Simulation summary

| Formula | Space group | Case | Theory | Volume [Å³ per atom] |
|---|---|---|---|---|
| Cd4Hg2Se4TeS | Cm | - | r²SCAN | 29.4 |
| B7N2P4As | R3m | - | r²SCAN+rVV10 | 10.3 |
| HgZn4Te5 | I-4m2 | at 4 GPa | HSE06 | 28.1 |
| Sc3VRu4 | P4/mmm | - | r²SCAN | 15.5 |